At the r2SCAN meta-GGA level, the (112) Zr2CoNiGeSb surface (I212121) (non-spin-polarized) (remark: may be polar) shows a γ_surf of 1.92 J m-2.

According to r2SCAN meta-GGA, the (001) Cu6Zn6Ge surface (I4/mmm) has a γ_surf of 0.86 J m-2.

At the r2SCAN meta-GGA level, the (103) Sr6CaBi2F10 surface (I4/mmm) shows a γ_surf of 0.58 J m-2.

At the r2SCAN+rVV10 level, the (021) surface of Au2Zn3 (Cmcm) shows a γ_surf of 1.16 J m-2.

According to r2SCAN meta-GGA, the (113) Pd2Cu11Zn7 surface (P4/mmm) has a γ_surf of 1.47 J m-2.

At the r2SCAN+rVV10 level, the (120) ordered Ge0.75Si0.25S2 surface (P-4) shows a γ_surf of 0.64 J m-2.

At the r2SCAN meta-GGA level, the (100) surface of Cs4PrDy2BiSeS7 (Cm) shows a γ_surf of 0.32 J m-2.

At the r2SCAN meta-GGA level, the (101) HfZrAl5Si surface (Imm2) shows a γ_surf of 1.57 J m-2.

According to r2SCAN meta-GGA, the (001) LaNiRuP2 surface (I-4m2) has a γ_surf of 1.12 J m-2.

At the r2SCAN meta-GGA level, the (0001) Ti4Ag9C3 surface (R-3m) shows a γ_surf of 0.87 J m-2.

According to r2SCAN+rVV10, the (021) Ba16CuZn3Ga4N16 surface (P-1) has a γ_surf of 0.57 J m-2.

At the r2SCAN meta-GGA level, the (201) boron oxide surface (Cc) shows a γ_surf of 0.79 J m-2. Experiment gives B2O3 (phase not stated) a mean surface energy of 0.096 J/m² (solid).